r²SCAN gives CsRbGa2O7B2 in C2221 a G-modulus of 10 GPa and a Young's modulus of 27 GPa.